DFT results

Within PBEsol, AuAs [Imma] (on the lattice of AuP) is found to have a density of states within about 0.2 eV of the Fermi level of 0.039 states/eV per atom. Within PBEsol, HgCaC$_{4}$N$_{4}$S$_{4}$ [#82] (remark: without LO-TO splitting) is found to have a highest zone-center phonon frequency of 2122 cm⁻¹. Within PET-MAD-S 1.6+D3(BJ) (machine-learned potential), ordered Cs$_{0.5}$Rb$_{0.5}$F [#123] (remark: without LO-TO splitting) is found to have a highest zone-center phonon frequency of 248 cm⁻¹. Within HSE06+BSE, wurtzite BeO (4 GPa) is found to have a binding energy of the lowest direct exciton of 0.672 eV, an energy of the lowest bright exciton of 9.051 eV and a refractive index at 589 nm with excitons of 1.790. As measured, BeO (P63mc) at ambient pressure has a refractive index of 1.724 (at 589 nm). As measured, BeO (wurtzite, P63mc) at ambient pressure has an exciton binding energy of 175 meV. Within HSEsol, Sn4PbGeSi2 [Cm] (+3% biaxial strain in the (001) plane, other dimensions held) is found to have a density of states within about 0.2 eV of the Fermi level of 0.044 states/eV per atom, an energy relative to the unstrained cell of 19.62 meV/atom and a mean in-plane stress, positive in tension of 3.382 GPa. Mo$_{3}$Si$_{4}$Ge$_{2}$ [#5] was studied in r2SCAN, where its highest zone-centre vibration of the computed cell equals 398.8 cm⁻¹ and its energy of mixing from MoSi2 and MoGe2 in the P6222 structure equals 27.21 meV/atom. Ba$_{2}$Sb$_{2}$O$_{7}$ [#74] (in the unit cell of Sr$_{2}$Sb$_{2}$O$_{7}$) was studied in PBEsol, where its lowest optical phonon at the zone centre (negative if imaginary) equals 46.83 cm⁻¹. β-cristobalite SiO$_{2}$ [#122] (+4.5% isotropic strain within the (100) plane) was studied in r2SCAN (remark: doubtful), where its strain normal to the (100) plane equals 1.996 %. Within r2SCAN, ordered Sc$_{0.375}$In$_{0.375}$Al$_{0.25}$N [#10] (-1% axial strain in the [010] direction) is found to have a lowest optical phonon at the zone centre (negative if imaginary) of 119.4 cm⁻¹, a mean electronic relative permittivity of 7.524 and a long-wavelength refractive index (mean over directions) of 2.743. YGaO$_{3}$ [#161] was studied in PET-OMAD-S (machine-learned potential), where its volume equals 11.2 Å³ per atom. ordered Ga$_{0.5}$Al$_{0.5}$N [#115] was studied in r2SCAN, where its lattice constant a equals 3.140 Å, its lattice constant c equals 8.855 Å, its density equals 4.744 g/cm³, its mean distance to the nearest neighbour equals 1.913 Å, its shortest distance from N to its first shell of neighbours equals 1.892 Å and its longest distance from N to its first shell of neighbours equals 1.950 Å. Within HISS, zinc-blende AlAs [F-43m] (+1.5% biaxial strain in the (110) plane) is found to have a computed band gap of 2.28 eV. When unstrained AlAs (F-43m) is measured, the band gap is 2.16 eV (298 K).